Computed values

r2SCAN shifted to the HSE06 gap predicts that NaSr4Sb3O12 in P21/c has an E_onset (direct absorption, α = 1/μm) of 4.52 eV, a calculated offset of the absorption onset above the band gap of 0.44 eV, an E_onset (direct absorption, α = 10/μm) of 5.02 eV, an absorption coefficient at 589 nm from direct transitions of 0.00 per μm and a photovoltaic efficiency limit of a 0.5 μm film from direct optical transitions of 0.0 %.
r2SCAN+rVV10 shifted to the HSE06 gap gives SrICl in No. 11 an E_onset (direct absorption, α = 1/μm) of 5.49 eV, a calculated offset of the absorption onset above the band gap of 0.14 eV, an E_onset (direct absorption, α = 10/μm) of 5.77 eV, an absorption coefficient at 589 nm from direct transitions of 0.00 per μm and a photovoltaic efficiency limit of a 0.5 μm film from direct optical transitions of 0.0 %.
r2SCAN+rVV10 shifted to the HSE06 gap predicts that C16H10Fe4O12S4 in No. 2 has an E_onset (direct absorption, α = 1/μm) of 3.30 eV, a calculated offset of the absorption onset above the band gap of 0.01 eV, an E_onset (direct absorption, α = 10/μm) of 3.30 eV, an absorption coefficient at 589 nm from direct transitions of 0.00 per μm and a photovoltaic efficiency limit of a 0.5 μm film from direct optical transitions of 1.3 %.
r2SCAN+rVV10 shifted to the HSE06 gap gives RbPdScCl6 in P312 an E_onset (direct absorption, α = 1/μm) of 3.52 eV, a calculated offset of the absorption onset above the band gap of 0.88 eV, an E_onset (direct absorption, α = 10/μm) of 3.64 eV, an absorption coefficient at 589 nm from direct transitions of 0.00 per μm and a photovoltaic efficiency limit of a 0.5 μm film from direct optical transitions of 0.8 %.
r2SCAN+rVV10 shifted to the HSE06 gap predicts that K4AuBr3 in No. 65 has an E_onset (direct absorption, α = 1/μm) of 3.77 eV, a calculated offset of the absorption onset above the band gap of 0.00 eV, an E_onset (direct absorption, α = 10/μm) of 3.97 eV, an absorption coefficient at 589 nm from direct transitions of 0.00 per μm and a photovoltaic efficiency limit of a 0.5 μm film from direct optical transitions of 0.3 %.
r2SCAN shifted to the HSE06 gap with spin–orbit coupling gives Sr2MgUO6 in No. 14 an E_onset (direct absorption, α = 1/μm) of 3.86 eV, a calculated offset of the absorption onset above the band gap of 0.12 eV, an E_onset (direct absorption, α = 10/μm) of 5.13 eV, an absorption coefficient at 589 nm from direct transitions of 0.00 per μm and a photovoltaic efficiency limit of a 0.5 μm film from direct optical transitions of 0.2 %.
r2SCAN+rVV10 shifted to the HSE06 gap gives C14H8I2N4 in No. 14 an E_onset (direct absorption, α = 1/μm) of 3.12 eV, a calculated offset of the absorption onset above the band gap of 0.00 eV, an E_onset (direct absorption, α = 10/μm) of 4.62 eV, an absorption coefficient at 589 nm from direct transitions of 0.00 per μm and a photovoltaic efficiency limit of a 0.5 μm film from direct optical transitions of 3.1 %.
r2SCAN shifted to the HSE06 gap predicts that Rb2KIF6 in No. 2 has an E_onset (direct absorption, α = 1/μm) of 5.08 eV, a calculated offset of the absorption onset above the band gap of 0.06 eV, an E_onset (direct absorption, α = 10/μm) of 5.43 eV, an absorption coefficient at 589 nm from direct transitions of 0.00 per μm and a photovoltaic efficiency limit of a 0.5 μm film from direct optical transitions of 0.0 %.